First-principles data

We ran PBEsol on the band of the umbrella of CH3 bonded to Si (3 modes per cell) at the reacting site before the step O-H* + HfCl4 → O-HfCl3* + HCl on α-cristobalite SiO2(101) with 2.4 OSiMe3 and 2.4 OH per nm² (1.6 nm² cell) (remark: such values missed their lab check in r2SCAN+rVV10; one of several forms of this termination) and found that its intensity-weighted average harmonic wavenumber is 1211 1/cm.